First-principles data

Within HSE06, Rb₂LiAlF₆ [No. 164] ((112̄0) in-plane biaxial strain of -3%) is found to have a strain normal to the (11-20) plane of 1.521 %.
Within r2SCAN, α-Ta₂C ((112̄0) in-plane biaxial strain of +0.8%) is found to have a strain normal to the (11-20) plane of -0.510 %.
Within PBEsol, NiGaO₃ [No. 194] ((112̄0) in-plane biaxial strain of -1%) is found to have a strain normal to the (11-20) plane of 1.138 %.
RbY₂InS₄ [No. 187] ((112̄0) in-plane biaxial strain of -1%) was studied in r2SCAN, where its strain normal to the (11-20) plane equals 0.684 %.
BaSi₂ [No. 191] ((112̄0) in-plane biaxial strain of -3%) was studied in r2SCAN (remark: doubtful: the k-mesh, or the interpolation on it, may be too coarse), where its strain normal to the (11-20) plane equals 2.917 %.
Within HSE06, InAl5As3Sb3 [P3m1] (-0.5% biaxial strain in the (11-20) plane) is found to have a strain normal to the (11-20) plane of 0.311 %.
Within r2SCAN, CdGa₄Bi₄Te [No. 160] ((112̄0) in-plane biaxial strain of +3%) is found to have a strain normal to the (11-20) plane of -1.907 %.
CoAuCu [No. 156] ((112̄0) in-plane biaxial strain of +1%) was studied in r2SCAN, where its strain normal to the (11-20) plane equals -0.889 %.
hexagonal diamond Si ((112̄0) in-plane biaxial strain of -1%) was studied in HSE06, where its strain normal to the (11-20) plane equals 0.486 %.
wurtzite AlN [P63mc] (-0.8% biaxial strain in the (11-20) plane) was studied in r2SCAN, where its strain normal to the (11-20) plane equals 0.501 %.
Pb₂MgSnTe₄ [No. 160] ((112̄0) in-plane biaxial strain of +2%) was studied in HSE06, where its strain normal to the (11-20) plane equals -1.709 %.
Mg3BN3 [P63/mmc] (-0.5% biaxial strain in the (11-20) plane) was studied in HSE06, where its strain normal to the (11-20) plane equals 0.447 %.
PbTe [No. 194] ((112̄0) in-plane biaxial strain of +2.4%) was studied in r2SCAN, where its strain normal to the (11-20) plane equals -2.349 %.
ZrAuZn4 [P6/mmm] (+1.6% biaxial strain in the (11-20) plane) was studied in r2SCAN, where its strain normal to the (11-20) plane equals -1.176 %.
Within r2SCAN, ordered HgSe₀.₇₅Te₀.₂₅ [No. 160] ((112̄0) in-plane biaxial strain of -2.4%) is found to have a strain normal to the (11-20) plane of 2.513 %.
Within r2SCAN, wurtzite CdSe ((112̄0) in-plane biaxial strain of +0.8%) is found to have a strain normal to the (11-20) plane of -0.884 %.
Within r2SCAN, RuNi2Cu [P-6m2] (+1% biaxial strain in the (11-20) plane) is found to have a strain normal to the (11-20) plane of -0.769 %.
AlSiP [No. 160] ((112̄0) in-plane biaxial strain of +0.75%) was studied in r2SCAN, where its strain normal to the (11-20) plane equals -0.406 %.
TaW4 [R-3m] (+2% biaxial strain in the (11-20) plane) was studied in r2SCAN, where its strain normal to the (11-20) plane equals -1.781 %.
Pt₃Au₂ [No. 164] ((112̄0) in-plane biaxial strain of +1%) was studied in r2SCAN, where its strain normal to the (11-20) plane equals -0.993 %.
Within r2SCAN, PbSi₂CGe₂ [No. 156] ((112̄0) in-plane biaxial strain of +1%) is found to have a strain normal to the (11-20) plane of -0.432 %.
GeBi₂SeTe₃ [No. 160] ((112̄0) in-plane biaxial strain of +1.2%) was studied in r2SCAN+rVV10, where its strain normal to the (11-20) plane equals -0.642 %.
Within r2SCAN, Ga4P3As [P3m1] (+1% biaxial strain in the (11-20) plane) is found to have a strain normal to the (11-20) plane of -0.486 %.
D019 Ni₃In ((112̄0) in-plane biaxial strain of +1.5%) was studied in r2SCAN, where its strain normal to the (11-20) plane equals -1.344 %.
YSH [No. 194] ((112̄0) in-plane biaxial strain of -2%) was studied in HSE06, where its strain normal to the (11-20) plane equals 0.965 %.
Within r2SCAN, Mg₂Zn₃STe₄ [No. 160] ((112̄0) in-plane biaxial strain of +1.5%) is found to have a strain normal to the (11-20) plane of -1.038 %.
Within r2SCAN, KLiPdCl₆ [No. 149] ((112̄0) in-plane biaxial strain of -2.4%) is found to have a strain normal to the (11-20) plane of 2.308 %.
Within r2SCAN, Ga2Al4N5P [P3m1] (+0.75% biaxial strain in the (11-20) plane) is found to have a strain normal to the (11-20) plane of -0.460 %.
Föppl-structure LiO ((112̄0) in-plane biaxial strain of +2%) was studied in r2SCAN, where its strain normal to the (11-20) plane equals -0.788 %.
RbLaSnBr₆ [No. 149] ((112̄0) in-plane biaxial strain of +2%) was studied in r2SCAN, where its strain normal to the (11-20) plane equals -2.211 %.
SrNiF₆ [No. 166] ((112̄0) in-plane biaxial strain of -1.5%) was studied in r2SCAN, where its strain normal to the (11-20) plane equals 1.420 %.
Within r2SCAN, AgInSe₂ [No. 166] ((112̄0) in-plane biaxial strain of -1.5%) is found to have a strain normal to the (11-20) plane of 1.377 %.